| compound | space group | system | method | remark | result |
|---|---|---|---|---|---|
| hydroxylated low-quartz SiO2(0001) with 9.7 × 10^14 cm⁻² geminal silanols, after adsorbing 5.6 × 10^14 cm⁻² HCl | - | 1.44 nm² supercell | r2SCAN+rVV10 | - | mean Bader charge before the modification (lifted surface O bonded to 2 H of the added atoms) -1.47 e; mean Bader charge after the modification (lifted surface O bonded to 2 H of the added atoms) -1.20 e |
| the gas-phase dissociative ionization e⁻ + PhCF3 → C7H5F2 (SMILES F[C](F)c1ccccc1) + F⁺ + 2 e⁻ | - | parent molecule: trifluoromethylbenzene | r2SCAN-D4//ωB97X-D3(BJ) | - | thermochemical threshold energy at 0 K 22.37 eV |
| MeOH adsorbed on a free monolayer of MoS2 | - | non-dissociative adsorption, θ = 0.72 nm⁻² | HSE06-D3//r2SCAN+rVV10 | not checked against measurements | adsorption energy (negative if bound) -0.27 eV |
| AlN(10-10) passivated with a single NH2 on every outermost Al and a single H on every outermost N | - | etch step *Al + *NH2 + HBr(g) → *Al-Br + NH3(g) (HBr turning NH2 into NH3), cell area 0.93 nm² | r2SCAN+rVV10 | not checked against measurements | reaction energy (from the separated reactants to the separated products) -0.85 eV; reaction energy (from the separated reactants to the separated products, at the best site found) -0.96 eV |
| bare Rh(111) surface | - | reaction AlMe2* → AlMe* + Me* (further dissociation; following AlMe3 → AlMe2* + Me*; the grafted Al is bonded to three Rh of the surface), 0.99 nm² supercell | rev-vdW-DF2//r2SCAN+rVV10 | not checked against measurements; its electronic state is in doubt; r2SCAN+rVV10's magnetism here may be an artefact | reaction energy -0.03 eV; reaction energy (to the product, at the best site found) -0.31 eV |
| amorphous In-Ga-Zn-O (In:Ga:Zn = 4:1:1) | - | O atom (bonded to 2 In and 1 Ga; 3.81 Å from the defect) at interstitial H (charge +1; as a hydroxyl; nearest metals In at 2.4 Å, In at 2.6 Å, In at 2.7 Å, Zn at 2.7 Å and In at 3.1 Å) | HSE06 on r2SCAN geometries | such values missed their lab check; a learned potential made the glass; the sign means little, as η is near 1 | quadrupole coupling C_Q of ¹⁷O -3.99 MHz |
| otherwise chlorine-terminated Si(001)-2×1 surface | - | reaction AlCl3(g) → AlCl2* + Cl* (dissociative adsorption) at the two atoms of one dimer (bare Si and bare Si), cell area 2.36 nm² | transition-state theory on HSE06-D3(BJ)//r2SCAN+rVV10 | r2SCAN+rVV10 missed its lab check on barriers | log10 of the rate constant of crossing the barrier in s⁻¹ (from the adsorbed state, 400 °C) 11.8; log10 of the rate constant of crossing the barrier in s⁻¹ (from the adsorbed state, 600 °C) 12.0; log10 of the rate constant of crossing the barrier in s⁻¹ (from the adsorbed state, 800 °C) 12.1; log10 of the rate constant of crossing the barrier in s⁻¹ (from the adsorbed state, 1000 °C) 12.2 |
| gas-phase reaction Pd(acac)2 + HF → PdF(acac) + Hacac | - | acac: acetylacetonato | ωB97M-V//PBE0-D3(BJ) | not checked against measurements | reaction enthalpy at 298 K 151.0 kJ/mol; Gibbs energy of reaction at 298 K and 1 bar 128 kJ/mol; Gibbs energy of reaction at 500 K and 1 bar 111 kJ/mol; Gibbs energy of reaction at 700 K and 1 bar 95 kJ/mol |
| CoSi2 | Fm-3m | freestanding 0.71 nm thick membrane with (100) surface orientation, made, 5 atomic layers, Si-terminated on both sides, ordered N adlayer of 7.1 atoms/nm² on the top surface | r²SCAN | not checked against measurements | adsorption energy per N atom (against ½ N2, negative if bound, without zero-point energy) -0.90 eV |
| C54 TiSi2(001) / 7 atomic planes of Ti-terminated rock-salt TiN(111) / C54 TiSi2(001) junction | - | bottom to top, 3:7:3 surface-cell matching, strain up to 3%, close-packed rows rotated by 18° then 18° from one crystal to the next, a < b < c | r2SCAN + Landauer transport | this method missed its lab check on sharp joins of pure metals; an idealized interface | specific resistance 3.14 fΩ m²; mean electron reflection probability 63.1 %; Landauer conductance per area 0.2007 ×10¹⁵ S/m² |
| reaction Cu(acac)2* → Cu(CH3C(O)CHC(CH2)O)(acac)* + H* on Al-terminated θ-CuAl2(001) precovered with 1.1 acac per nm² | - | 1.83 nm² cell, acac: acetylacetonate | RPBE//rev-vdW-DF2 | it may split as it lands | activation barrier from the adsorbed reactant 1.10 eV |
| (10-10) face of beta-Si3N4 bearing 4.5 NH2 and 4.5 NH species per square nanometre | - | N atom (in C6H18HfN3; bonded to 2 C and Hf; one of 3 alike) of the adsorbed product of the step N-H* + Hf(NMe2)4 → N-Hf(NMe2)3* + HNMe2, adsorbed at an areal density of 0.76/nm² | r2SCAN+rVV10 | the product may have lower forms | bond length N-C 1.45 Å; bond length N-Hf 2.08 Å; height above the adsorbate-free surface's top heavy atom 1.1 Å |
| 2-atom Ir cluster adsorbed on H-passivated Ge(100)-2×1, one H bonded to every dimer atom | - | lowest energy found, reactions with the surface allowed | HSE06+D3(BJ)//r2SCAN+rVV10 | the same calculation in r2SCAN+rVV10 missed its lab check; may include a change of the surface itself; it reacts with the surface, and a lower structure may well be missing | binding energy per atom against isolated adatoms (positive if bound) 1.03 eV; binding energy per atom against free atoms (positive if bound) 5.78 eV |
| gaseous HfCl3(StBu) | - | name: (tert-butanethiolato)trichlorohafnium | ωB97M-V//ωB97X-D3(BJ) | - | S 3p share of the orbital emptied by vertical ionization 78 %; Hf 5d share of the orbital emptied by vertical ionization 8 %; Cl 3p share of the orbital emptied by vertical ionization 5 %; root-mean-square radius of the orbital emptied by vertical ionization 1.7 Å |
| gas-phase reaction [Y(NHtBu)3]2 → 2 Y(NHtBu)3 | - | - | PBE0-D3(BJ) | not checked against measurements | dissociation enthalpy at 298 K 255.2 kJ/mol; reaction entropy at 298 K and 1 bar 199 J/(mol K) |
| neutral Sr atom interacting with a neutral Sn atom in vacuum | - | lowest potential curve found, separated-atom asymptote set to zero | scalar-relativistic r2SCAN | not checked against measurements | interaction energy (1.3 Å apart) 72.56 eV; interaction energy (1.4 Å apart) 50.20 eV; interaction energy (1.5 Å apart) 34.77 eV; interaction energy (1.6 Å apart) 24.09 eV; interaction energy (1.8 Å apart) 11.54 eV; interaction energy (2 Å apart) 5.464 eV |
| gaseous AlOF2 | - | name: difluorooxoaluminium | ωB97X-D3(BJ) | - | zero-point energy 0.204 eV |
| HfZrO4 | Pc | Si_Hf defect, polar orthorhombic phase, Hf and Zr in alternate (001) planes, charge 0, C1 symmetry, local vibrational mode: the highest of 3 | r²SCAN | the structure may be metastable in r2SCAN | share of the mode's kinetic energy (on the defect's Si) 0.44; share of the mode's kinetic energy (on an O 1.62 Å from the defect's Si) 0.36; share of the mode's kinetic energy (on an O 1.64 Å from the defect's Si) 0.12; share of the mode's kinetic energy (on an O 1.63 Å from the defect's Si) 0.05 |
| amorphous In2O3 | - | In atom (bonded to 5 O; 3.05 Å from the defect) at interstitial H (charge +1; as a hydroxyl; nearest metals In at 2.7 Å, In at 2.7 Å, In at 2.8 Å, In at 3.1 Å and In at 3.3 Å) | r²SCAN | such values missed their lab check, which had only other elements; a learned potential made the glass; includes a lasting rearrangement of the glass | quadrupole coupling C_Q of ¹¹⁵In -194 MHz; field-gradient asymmetry η 0.78 |
| bare Ru(10-10) | - | reaction MoO2Cl2 → MoOCl2* + O*, 0.92 nm² cell, gas at 10 Pa | transition-state theory on optB88-vdW//r2SCAN+rVV10 | r2SCAN+rVV10 missed its lab check on sticking probabilities; a higher saddle may lie on the way; its electronic state is in doubt; r2SCAN+rVV10's magnetism here may be an artefact; with estimated vibrations | log10 of the rate constant of the reaction from the adsorbed state in s⁻¹ (250 °C) 6.3 |
| the aqueous cleavage of the Si-Si bond of Si(SiH3)F2-SiH3 (a cluster model of silicon) by HF | - | 3 further explicit waters, etchant at 1 mol/L, associative path | ωB97M-V/SMD//B3LYP-D4 | this method missed its lab check; the change with temperature is unreliable | Gibbs energy barrier at 80 °C (largest rise from the reactants or any minimum reached first) 79.2 kJ/mol; log10 of the Eyring rate per bond in s⁻¹ (80 °C, 1 mol/L of etchant) 1.2 |
| Ge-centred dangling bond with Si₂Ge back-bonds near the SiO2/Si0.5Ge0.5(001) interface with Si0.5Ge0.5 at its own relaxed lattice constant | - | d_int = 0.9 Å (in Si0.5Ge0.5, from interface #1) | HSE | one site in one model; one charge is only metastable; this method failed its lab check on Si and SiC | transition level above valence band of Si0.5Ge0.5 (+1/0) -0.40 eV |
| the aqueous conversion of [TiOCl2(H2O)3] (distorted octahedral, singlet) to [TiOCl2(H2O)2] (square pyramidal, singlet) | - | balanced by liquid water | ωB97M-V/SMD//B3LYP-D4 with no outer waters | not checked against measurements; a structure keeps a stray imaginary mode | standard Gibbs energy change at 25 °C 5.2 kJ/mol |
| CH3C(CH2)CH2(ads) on IrAl(110) with Al/Ir termination | - | - | r2SCAN+rVV10//rev-vdW-DF2 | the same calculation in rev-vdW-DF2 missed its lab check | formation energy (against CH4(g) and H2(g)) 2.71 eV |